Hf2TiSnC4 (space group P3m1, no. 156) by GGA-PBEsol → cell volume per atom 14.8 Å³ per atom
H3SBr (space group R3m, no. 160), uniaxially strained by +3% along [1-100], zero transverse strain by BEEF-vdW (remark: doubtful: it relaxed to a cell whose proportions differ from the given one's by over 8%; without LO-TO splitting) → highest phonon wavenumber at q = 0 (without LO–TO splitting) 2194 1/cm
KMgTlF4 (space group I4mm, no. 107) by r²SCAN → low-frequency dielectric constant 12.4
BaCaSbBr (space group R-3m, no. 166) by GGA-PBEsol (remark: doubtful) → hole effective mass mh* harmonically averaged over directions 2.344 m_e
As4S5 (space group P21, no. 4) by r2SCAN+D3(BJ)-ATM → average electron effective mass 0.85 m_e
cubic Ba2BiTaO6 (space group Fm-3m) by GGA-PBEsol (remark: without LO-TO splitting) → highest phonon wavenumber at q = 0 (without LO–TO splitting) 804 1/cm
Cu5Si (space group P-62m) by PET-OMat-S (machine-learned potential) → second-order elastic constant C44 47.62 GPa, ν_VRH 0.351, polycrystalline longitudinal sound velocity 5.014 km s⁻¹, polycrystalline shear wave velocity 2.401 km s⁻¹, Debye temperature derived from elastic moduli 352.6 K
InAlPAs (space group R3m), +1% biaxial strain in the (0001) plane by r²SCAN → out-of-plane strain normal to (0001) -0.518 %
MoRuNiAl (space group F-43m, no. 216), same cell size and shape as TiRuNiAl by GGA-PBEsol (remark: without LO-TO splitting) → highest phonon wavenumber at q = 0 (without LO–TO splitting) 322 1/cm
InBiO2 (space group P63/mmc) by HSE → enthalpy of formation -1.16 eV per atom
Cd3HgZn2Te5Se (space group Cm) by optPBE-vdW → cell volume per atom 33.3 Å³ per atom
ordered ZrS1.5Se0.5 (space group Pm, no. 6) by r2SCAN+rVV10 → computed E_gap 0.97 eV
LaPtGaN (space group P4/nmm, no. 129) by PET-OMAD-S (machine-learned potential) → enthalpy of formation -0.99 eV per atom
Ga7Al (space group Fm-3m) by r²SCAN → cell volume per atom 17.6 Å³ per atom
AgBi3S6 (space group P-1, no. 2), +0.8% [010] uniaxial strain by MN12-SX → computed E_gap 0.00 eV
AgBSe2 (space group I-42d, no. 122) by GGA-PBEsol → orientationally averaged electronic relative permittivity εr,∞ 9.376, polarization-averaged long-wavelength refractive index 3.062
Ta3AgAu2 (space group C2/m, no. 12) by vdW-DF2 (remark: doubtful: it includes the strain energy of another functional's geometry) → TaAu–TaAg mixing energy (P4/mmm endmembers as reference) -9.510 meV per atom
Pt2AuCu (space group P4/mmm, no. 123) by MACE-MPA-0 (machine-learned potential) (remark: without LO-TO splitting) → highest phonon wavenumber at q = 0 (without LO–TO splitting) 199 1/cm
PtCu5 (space group P4/mmm) by PBEsol+SOC → D(E) averaged from about 0.2 eV below to about 0.2 eV above EF 0.375 states/eV per atom
InGa6P7 (space group R3m, no. 160), (0001)-plane biaxial strain: +2% by GGA-PBEsol → computed direct gap Eg,dir 0.917 eV
NbRhSn (space group F-43m), +1.5% uniaxial strain along [111] by OFR2 → energy difference ΔE with respect to the unstrained lattice 2.365 meV per atom, uniaxial stress (tension positive) 2.747 GPa
Ta2Pd (space group P4/nmm, no. 129), +0.75% shear, axes [001] and [100] by rev-vdW-DF2 → D(E) averaged from about 0.2 eV below to about 0.2 eV above EF 0.810 states/eV per atom
RuPd5 (space group P-62m) by SCAN+rVV10 → cell volume per atom 14.5 Å³ per atom
V2CSi (space group Pmn21) by BLYP → D(E) averaged from about 0.2 eV below to about 0.2 eV above EF 0.544 states/eV per atom